Calculations on a gain peak (mostly the O-H stretch of OH bonded to Hf and Si) in the infrared difference spectrum (after less before, reacting groups only, field normal to the surface, 20 cm-1 line width) of the step O-HfCl3* + MeNH2 → O-HfCl2(NHMe)* + HCl (earlier: HfCl4 binds at O-H and loses Cl as HCl) on α-cristobalite SiO2(101) with 4.9 single silanols per nm² (1.6 nm² cell) with r2SCAN+rVV10 (remark: not checked against measurements; the product may have lower forms) yield a per-cell gain in infrared absorption intensity, given as that of one equally tall line of 15 km/mol.
With r2SCAN+rVV10, we obtain for a gain peak (mostly the O-H stretch of hydrogen-bonded OH bonded to two Zn) in the infrared difference spectrum (after less before, reacting groups only, field normal to the surface, 20 cm-1 line width) of the step O-H* + Si(OEt)4 → O-Si(OEt)3* + EtOH on amorphous InGaZnO4 with 6.9 OH per nm² (1.2 nm² cell) (remark: not checked against measurements; one small patch, and a learned potential made the glass; the product may have lower forms) a per-cell gain in infrared absorption intensity, given as that of one equally tall line of 100 km/mol.